Calculated properties

Task: estimate the r2SCANh result for Sc2BiAlO6 [No. 146] (+4.5% shear strain between [11-20] and [0001]).
Answer: calculated band gap 3.58 eV

Task: estimate the optB88-vdW result for Ba2GaSbO6 [P4/mmm] (remark: doubtful).
Answer: D(E) averaged from about 0.2 eV below to about 0.2 eV above E_F 0.028 states/eV per atom

Task: estimate the rSCAN result for Au2CuInSn4 [No. 31] (at 0.5 GPa).
Answer: D(E) averaged from about 0.4 eV below to about 0.4 eV above E_F 0.371 states/eV per atom

Task: estimate the HSE06@PBE result for CsBrF [No. 139] (+0.75% biaxial strain in the (001) plane).
Answer: calculated smallest direct gap 3.921 eV

Q: What does DFT (r2SCAN) give for antiperovskite Co3ZnC?
A: The D(E) averaged from about 0.2 eV below to about 0.2 eV above E_F is 0.684 states/eV per atom, the spin polarization around the Fermi energy is -53.41 % and the largest on-site spin moment is 1.596 μB.

Task: estimate the DFT-PBEsol result for CeAg2P2 [No. 129].
Answer: volumetric mass density 7.312 g/cm³, mean NN distance 2.581 Å, unit-cell parameter a 4.434 Å, c-axis lattice parameter 9.650 Å and d_avg (Ag site to first-shell neighbours) 2.518 Å

Task: estimate the PBE+U result for CaCrBO4 [No. 37].
Answer: largest on-site spin moment 2.920 μB

Q: What does DFT-PBEsol give for IrCo7 [P-6m2] (+3% biaxial strain in the (0001) plane, other dimensions held)?
A: The total magnetic moment per atom is 1.51 μ_B/atom.

Q: What does DFT-PBEsol give for RhCoAl2 [No. 12] (remark: not the ground state)?
A: The formation energy per atom is -0.47 eV per atom.

Q: What does HSE06@PBE give for BaLiAgGeSe4 [I-4] (+2% uniaxial strain along [001])?
A: The calculated band gap is 1.54 eV.

Q: What does hybrid DFT (HSE06) give for wolframite-type scandium orthotantalate (-4.5% biaxial strain in the (001) plane)?
A: The calculated smallest direct gap is 5.686 eV.

Task: estimate the PET-OMAD-S (machine-learned potential) result for Hf3WGe3Si5 [No. 3].
Answer: formation energy per atom -0.46 eV per atom

Task: estimate the B3LYP result for ScInSiGeO7 [No. 1].
Answer: calculated band gap 5.14 eV

Q: What does DFT (LDA) give for TlNiO3 (thallium nickelate) [No. 161]?
A: The total magnetic moment per atom is 0.00 μ_B/atom.

Task: estimate the MACE-MPA-0 (machine-learned potential) result for ordered BaZr0.5Ti0.5O3 [No. 123] (at 8 GPa).
Answer: cell volume per atom 13.7 Å³/atom

Q: What does DFT-PBEsol give for ZnSe (zinc monoselenide) [No. 186] (on the lattice of ZnS)?
A: The lowest zone-center optical phonon frequency (negative if imaginary) is 21.73 cm-1, the orientationally averaged electronic relative permittivity ε_r,∞ is 7.127 and the directionally averaged long-wavelength refractive index is 2.670.
As measured, unstrained ZnSe (F-43m) has an electronic permittivity of 5.7 and a refractive index of 2.42 (mid-infrared).